{"compound": "AlGa5P5Sb", "space_group": "Pmm2", "system": "neutral gallium antisite on the phosphorus site (site 2 of 5), 24-atom supercell", "method": "OFR2", "remark": "doubtful", "net spin moment of the cell [μB]": 0.346, "largest spin moment on one atom [μB]": 0.070}
{"compound": "Al4NP2As", "space_group": "Pmm2", "system": "neutral nitrogen vacancy, 32-atom supercell", "method": "HLE17", "net spin moment of the cell [μB]": 0.992, "largest spin moment on one atom [μB]": 0.079}
{"compound": "potassium nickel iridium chloride (KNiIrCl6)", "space_group": "P312", "system": "neutral hydrogen in an interstitial position, 27-atom supercell", "method": "GGA-PBEsol", "net spin moment of the cell [μB]": 5, "largest spin moment on one atom [μB]": 1.402}
{"compound": "ordered Cd0.2Hg0.6Zn0.2S", "space_group": "Cm", "system": "neutral mercury antisite on the sulfur site (site 1 of 5), 30-atom supercell", "method": "r²SCAN", "remark": "doubtful", "net spin moment of the cell [μB]": 0.375, "largest spin moment on one atom [μB]": 0.044}
{"compound": "indium aluminum antimonide (InAl6Sb7)", "space_group": "R3m", "system": "neutral antimony vacancy (site 1 of 7), 42-atom supercell", "method": "DFT-LDA", "remark": "doubtful", "net spin moment of the cell [μB]": 0.313, "largest spin moment on one atom [μB]": 0.080}
{"compound": "FeSi-type RuSi", "space_group": "P2_13", "system": "cobalt-for-ruthenium substitution, 1 in every 16 substituted", "method": "BLYP", "net spin moment of the cell [μB]": 1, "largest spin moment on one atom [μB]": 0.572}
{"compound": "intermetallic RuAl2", "space_group": "I4/mmm", "system": "niobium-for-aluminum substitution, 1 in every 18 substituted", "method": "PBEsol+SOC", "remark": "doubtful", "net spin moment of the cell [μB]": 0.366, "largest spin moment on one atom [μB]": 0.074, "largest orbital moment on one atom, in size [μB]": 0.007}
{"compound": "langasite-type Mn3Pb3P2TeO14", "system": "nitrogen-for-phosphorus substitution, 1 in every 4 substituted", "method": "r²SCAN", "remark": "not the ground state", "net spin moment of the cell [μB]": 30, "largest spin moment on one atom [μB]": 4.206}
{"compound": "barium tin sulfide (Ba2Sn3S8)", "space_group": "C2/m", "system": "arsenic-for-sulfur substitution (site 2 of 3), 1 in every 16 substituted", "method": "r²SCAN", "net spin moment of the cell [μB]": 1, "largest spin moment on one atom [μB]": 0.537}
{"compound": "Ni4ZnO5", "space_group": "C2/m", "system": "neutral O vacancy (next to 4 Ni and 2 Zn), 30-atom cell", "method": "r²SCAN", "remark": "not the ground state", "net spin moment of the cell [μB]": 22.07, "largest spin moment on one atom [μB]": 1.681}
{"compound": "GeF2", "space_group": "P212121", "system": "Cu substituting for Ge, 1 in 8", "method": "BEEF-vdW", "net spin moment of the cell [μB]": 1, "largest spin moment on one atom [μB]": 0.635}
{"compound": "beryllium phosphide (BeP2)", "space_group": "C2/c", "system": "vanadium-for-phosphorus substitution (site 1 of 5), 1 in every 16 substituted", "method": "DFT-LDA", "remark": "doubtful: the moment doesn't fit the electron count, so bands are partly filled on this k-mesh", "net spin moment of the cell [μB]": 3.783, "largest spin moment on one atom [μB]": 2.475}